Calculated properties

Pt₈In₂As [P4/mmm, #123] by r2SCAN -> ρ_calc 17.24 g/cm³, ΔE vs. competing phases -2 meV per atom, E_coh per atom 5.24 eV atom⁻¹, DOS at EF 0.49 per eV per atom
Nb₃Mn₃C [I4₁md, #109] by r2SCAN -> ρ_calc 7.55 g/cm³, ΔE vs. competing phases -2 meV per atom, E_coh per atom 5.50 eV atom⁻¹, DOS at EF 0.46 per eV per atom
CrTiF₅ [C2/m, #12] by PBE -> ρ_calc 3.09 g/cm³, ΔE vs. competing phases 75 meV per atom, E_coh per atom 5.02 eV atom⁻¹, DOS at EF 0.29 per eV per atom
barringerite (Fe₂P) by r2SCAN -> ρ_calc 7.21 g/cm³, ΔE vs. competing phases 19 meV per atom, E_coh per atom 4.54 eV atom⁻¹, DOS at EF 0.44 per eV per atom; vs expt.: density 6.8 g/cm³ (hexagonal, 298 K)